formula & space group & case & functional & remark & defect pairing energy (negative when pairing is favourable) [eV] \\
\hline
Na6Np2O7N & P1 & far pair & DFT (PBEsol) & doubtful: the reference from which the result counts may be unsound & 0.050 \\
HgCd5SbSe5 & R3 & close pair & DFT (r2SCAN) & - & -0.816 \\